HSE06 with r²SCAN's spin-orbit shift run on TiNBr/CdPSe3 heterobilayer finished: theoretical bandgap of CdPSe3 = 2.37 eV, theoretical bandgap of TiNBr = 1.60 eV
HSE06 with r²SCAN's spin-orbit shift run on BiTeI/MoSi2N4 heterobilayer finished: theoretical bandgap of MoSi2N4 = 2.40 eV, theoretical bandgap of BiTeI = 1.17 eV